Calculated properties

The (103) surface of Ag2CdZn (P4/mmm) was studied in r2SCAN+rVV10, where its workfunction equals 4.46 eV.